Compound & Space group & Theory & Remark & Result \\
\hline
calcium titanate-type MgAl2O4 & - & r²SCAN & - & modulus of the aluminum nuclear quadrupole coupling e²Qq/h 6.68 MHz; highest zero-field quadrupole resonance frequency of the Al nuclei 1.96 MHz \\
Sc2MgAu2Zn2Al & P-4m2, #115 & r²SCAN & - & E_f -0.58 eV/atom \\
ZrCoIrSn & F-43m, #216 & r²SCAN & - & saturation magnetic polarisation Js 0.35 T; Fermi-level spin polarization 100 % \\
Ti4Rh5Ga & P4/mmm, #123 & r²SCAN & - & bare Drude plasma energy 4.45 eV; lowest principal unscreened plasma frequency 1.24 eV; lowest bulk plasmon energy 11.61 eV; solar absorptance αs (opaque) 45 %; luminous transmittance of a 10 nm thick film 27 %; hyperbolic window width 0.00 eV \\
C18H9Cl2F3N4O & P21, #4 & r2SCAN+rVV10 & - & N 2p PDOS per atom integrated over occupied states 3.3; nitrogen 2p band centre (filled states only, valence band top at zero) -4.28 eV; Cl 3p PDOS per atom integrated over occupied states 5.0; chlorine 3p band centre (filled states only, valence band top at zero) -3.40 eV; F 2p PDOS per atom integrated over occupied states 5.2; fluorine 2p band centre (filled states only, valence band top at zero) -6.30 eV \\
SrNi6As2 & P4/mmm, #123 & r²SCAN & - & magnetization M 0.23 μB/atom \\
BaCaPd8B2 & P6/mmm, #191 & r²SCAN & - & modulus of the calcium nuclear quadrupole coupling e²Qq/h 3.12 MHz; highest zero-field quadrupole resonance frequency of the Ca nuclei 0.670 MHz; zz component of the B electric-field-gradient tensor in its principal axis system -0.66 ×10²¹ V/m²; quadrupole asymmetry parameter for boron 0.00; modulus of the boron nuclear quadrupole coupling e²Qq/h 0.648 MHz; highest zero-field quadrupole resonance frequency of the B nuclei 0.324 MHz \\
LiBrO4·H2O & C2/c, #15 & r²SCAN & - & elastic modulus c11 49.7 GPa; elastic modulus c12 18.8 GPa; elastic modulus c13 11.5 GPa; elastic modulus c22 62.3 GPa; elastic modulus c23 16.1 GPa; elastic modulus c33 48.4 GPa \\
double perovskite Sr2YSbO6 & - & r²SCAN & - & elastic modulus c44 79.2 GPa; elastic modulus c55 71.4 GPa; elastic modulus c66 89.0 GPa; elastic modulus c15 -1.2 GPa; elastic modulus c25 5.3 GPa; elastic modulus c35 -6.2 GPa \\
NaMgHgSb & F-43m, #216 & r²SCAN & - & electron effective mass 0.25 m_e \\
NbCoRuGa & F-43m, #216 & r²SCAN & - & perceptual lightness L* 76; a* coordinate in CIELAB color space -2; b* coordinate in CIELAB colour space -5; C* (CIELAB color) 5 \\
LaY3B24 & P4/mmm, #123 & r²SCAN & - & La 5d PDOS per atom integrated over occupied states 1.6; centre of gravity of the occupied La 5d states with respect to the Fermi energy -4.98 eV; La 4f PDOS per atom integrated over occupied states 0.3; centre of gravity of the occupied La 4f states with respect to the Fermi energy -2.59 eV; Y 4d PDOS per atom integrated over occupied states 1.6; centre of gravity of the occupied Y 4d states with respect to the Fermi energy -4.56 eV \\
Y2FeIr4B4 & Fmmm, #69 & r²SCAN & - & perceptual lightness L* 77; a* coordinate in CIELAB color space 1; b* coordinate in CIELAB colour space 3; C* (CIELAB color) 3 \\
LaIn2Bi & P4/mmm, #123 & r2SCAN+rVV10 & - & In 5p PDOS per atom integrated over occupied states 1.7; centre of gravity of the occupied In 5p states with respect to the Fermi energy -2.71 eV; Bi 6s PDOS per atom integrated over occupied states 1.6; centre of gravity of the occupied Bi 6s states with respect to the Fermi energy -11.01 eV; Bi 6p PDOS per atom integrated over occupied states 3.1; centre of gravity of the occupied Bi 6p states with respect to the Fermi energy -2.77 eV \\
Sc2CuAl & P4/mmm, #123 & r²SCAN & metallic, and in good metals electrons carry most of the heat & ratio of bulk to shear moduli (K/G) 1.75; longitudinal wave velocity 6.13 km/s; S-wave velocity VS 3.49 km/s; average elastic wave velocity vm 3.88 km/s; θ_Debye 439 K; minimal lattice thermal conductivity (k_min) 1.1 W/m·K \\
Sc2ZrTiN4 & P2/m, #10 & r²SCAN & - & σ_abs/V for a small spherical nanoparticle in water at λ = 400–700 nm 30 μm²/μm³; σ_abs/V for a small spherical nanoparticle in water at λ = 700–1350 nm 12 μm²/μm³ \\
K2LiMnO4 & C2/m, #12 & r2SCAN+U shifted to the HSE06 gap & - & n (E ∥ b, λ = 589 nm) 1.85; n (λ = 589 nm, E at 16° to a) 1.85; n (λ = 589 nm, E at 16° to c) 1.87 \\
RbCuPdF5 & Pnma, #62 & r²SCAN & - & shear modulus μ 17.9 GPa; modulus of elasticity 46.3 GPa; lateral contraction ratio ν 0.29; volumetric mass density 4.82 g/cm3; K 31.1 GPa; elastic anisotropy index Aᵁ 1.7 \\
RbNdW2O8 & C2/c, #15 & r²SCAN & - & K 93.3 GPa \\
Mg8IrPd2 & Immm & r²SCAN & - & hyperbolic window width 0.00 eV; average interband dielectric loss factor ε″ over the 800–2500 nm band 36 \\
SrMnGa3 & I-4m2 & r²SCAN & - & worst-axis ρ0λ 96.3 ×10⁻¹⁶ Ω m² \\
Bi5Ru2O12 & C2/m & r²SCAN & - & elastic modulus c44 44.7 GPa; elastic modulus c55 32.4 GPa; elastic modulus c66 48.7 GPa; elastic modulus c15 37.2 GPa; elastic modulus c25 6.8 GPa; elastic modulus c35 4.1 GPa \\
K3LiNiO4 & C2/c, #15 & r2SCAN+U & - & density of states effective mass for electrons 2.1 m_e; Nc at room temperature 7.8e+19 cm⁻³; energy separation to the next conduction band of the same spin 0.05 eV; energy distance to the bottom of the conduction band of opposite spin 1.68 eV; effective hole mass 12 m_e; mh* (DOS) 11 m_e \\
RbSrPuCl6 & P-31c, #163 & r2SCAN+U & - & saturation magnetic polarisation Js 0.18 T \\